DFT results

AuScF6 (Cmcm) by r²SCAN+rVV10 => volume 15 Å³/atom